RbCuO2 (Cmcm) / r2SCAN / average surface energy of the equilibrium crystal shape 0.32 J m⁻² / area fraction of the dominant facet family in the Wulff shape 67 % / equilibrium crystal shape (ECS) flatness 1.65 / Wulff shape elongation 3.65 / sphericity of the equilibrium crystal shape 0.69 / E$_{f}$ of a 5 nm nanoparticle -1.072 eV per atom